Simulation summary

r²SCAN, from the Fermi surface gives Fe3Ni13 (P-6m2) an average unscreened plasma frequency of 5.70 eV.
r²SCAN predicts that hexagonal Al<sub>3</sub>RuSc<sub>2</sub>(10-10) surface (P6<sub>3</sub>/mmc) has a r²SCAN adsorption energy E<sub>ads</sub> of molecularly adsorbed CH<sub>4</sub> of -0.20 eV.
r²SCAN predicts that the (010) surface of ScZr2Ni (Cmcm) (no spin) has a surface energy σ of 1.47 J/m².
PBEsol gives orthorhombic MoHfGe(112) surface (Pnma) a work function of 4.28 eV.
r²SCAN+rVV10 gives a neutral Te vacancy in monoclinic La<sub>6</sub>Ge<sub>2</sub>SbTe<sub>3</sub> (C2/m) a vacancy-induced change in total magnetic moment of 0.00 Bohr magnetons.
r²SCAN predicts that orthorhombic Ga<sub>2</sub>PdHf (Pnma) has a net spin moment of 0.00 Bohr magnetons per atom.
PBEsol predicts that cubic PtTi<sub>6</sub>Sb(210) surface (Pm-3) has a surface energy σ of 2.10 J/m².
r²SCAN, initial state alone gives orthorhombic InZnAsTe (Pmn2<sub>1</sub>) (element: Te) an average tellurium 3d5/2 XPS binding energy (initial-state estimate) of 571.48 eV and an initial-state ΔE<sub>B</sub> of Te 3d5/2 (max − min over sites) of 0.00 eV.
r²SCAN predicts that rhombohedral BaGeF<sub>6</sub> (R-3m) has a formation enthalpy of -3.37 eV atom⁻¹.
r²SCAN gives orthorhombic Y<sub>2</sub>CaGe<sub>4</sub>O<sub>12</sub>(010) surface (Cmme) (remark: perhaps lowered by a distortion) a surface energy σ of 1.18 J/m².
When SnCa2O4 (Pbam) is measured, the band gap is 5.05 eV. r²SCAN predicts that orthorhombic SnCa<sub>2</sub>O<sub>4</sub> (Pbam) has a theoretical VBM–CBM gap of 3.51 eV.
r²SCAN gives orthorhombic Y<sub>2</sub>BaS<sub>4</sub> (Pnma) a cell volume per atom of 25.8 Å^3/atom.
r²SCAN gives Ca2VWO6 (P21/c) a theoretical minimum direct band gap of 0.56 eV.
Experiment gives Ti3SiC2 (P63/mmc) a density of 4.52 g/cm³ (theoretical (X-ray) density). r²SCAN predicts that alpha-Ti<sub>3</sub>SiC<sub>2</sub> has a calculated density of 4.51 g cm⁻³, an energy above the lowest-energy combination of other phases of -9 meV/atom, a cohesion energy of 6.59 eV atom⁻¹ and a D(E<sub>F</sub>) of 0.36 per eV per atom.
vdW-DF3-opt2 gives monoclinic Ta<sub>2</sub>Te<sub>3</sub> (C2/m) a net spin moment of 0.00 Bohr magnetons per atom.
r²SCAN predicts that HoNi4Zn8 (I4/mmm) has a formation enthalpy of -0.31 eV atom⁻¹.
HSE06 gives stannite-type InZn<sub>2</sub>CuS<sub>4</sub> a formation enthalpy of -0.80 eV atom⁻¹.
r²SCAN gives tetragonal ZnHgTe<sub>2</sub> (P-4m2) a degree of elongation of the equilibrium particle shape of 1, an equilibrium morphology flatness of 1.17, a Wulff area fraction of the main facet family of 53 %, an average surface energy γ<sub>avg</sub> of the Wulff particle of 0.22 J/m², an E<sub>f</sub> of a 5 nm nanoparticle of -0.315 eV atom⁻¹ and a particle sphericity from the Wulff construction of 0.93.
r²SCAN gives cubic Ir<sub>4</sub>Sc<sub>11</sub> (Fm-3m) a K<sub>0</sub> of 107 GPa.
r²SCAN predicts that orthorhombic TaSi(101) surface (Immm) has a work function of 3.34 eV.
r²SCAN gives tetragonal MgAg<sub>2</sub>GeO<sub>4</sub> (I-4) a shear elastic modulus of 12 GPa and an elastic modulus (E) of 35 GPa.
r²SCAN+rVV10 predicts that trigonal Sc<sub>2</sub>YN<sub>3</sub>(10-12) surface (P-3m1) has a surface energy σ of 1.40 J/m².
r²SCAN+rVV10 gives monoclinic Ge<sub>12</sub>Sb<sub>6</sub>NTe<sub>24</sub> (Cm) (nonmagnetic calculation) a formation enthalpy of 0.02 eV atom⁻¹.
r²SCAN gives a neutral Sb vacancy in tetragonal Pd<sub>4</sub>SrSb<sub>2</sub> (P4<sub>2</sub>/mnm) a vacancy-induced change in total magnetic moment of 0.00 Bohr magnetons.
r²SCAN+rVV10 predicts that Cd2SnGeAs4 (I-4) has a contribution of {001} to the surface area of the equilibrium crystal shape (ECS) of 0.2 %.
r²SCAN predicts that orthorhombic Ni<sub>2</sub>Sc<sub>7</sub>Te<sub>2</sub> (Imm2) has a calculated density of 4.82 g cm⁻³, an energy above the lowest-energy combination of other phases of 5 meV/atom, a cohesion energy of 4.51 eV atom⁻¹ and a D(E<sub>F</sub>) of 0.74 per eV per atom.
r²SCAN predicts that cubic Co<sub>7</sub>Si<sub>16</sub>As (Fm-3m) has a shear elastic modulus of 72 GPa and an elastic modulus (E) of 190 GPa.
r²SCAN gives K3GdF6 (P21/c) a theoretical VBM–CBM gap of 6.22 eV.
the study of doping limits (r²SCAN, against HSE06's band edges) gives PdSO4 (C2/c) an n-type Fermi-level pinning position below the conduction band edge of 0.49 eV, a p-type dopability limit above the valence band edge of -0.29 eV and a minimum of the electron and hole doping limits of -0.29 eV.
PBEsol predicts that tetragonal InPd<sub>7</sub>Sm<sub>8</sub>Sb<sub>16</sub> (I-4m2) has a shear elastic modulus of 35 GPa and an elastic modulus (E) of 91 GPa.
r²SCAN gives hexagonal Mn<sub>6</sub>ZrGe<sub>6</sub> (P6/mmm) a lowest formation energy of an A<sub>B</sub> + B<sub>A</sub> antisite defect pair of 2.48 eV.
r²SCAN gives antiperovskite BiCa<sub>3</sub>N a K<sub>0</sub> of 59 GPa.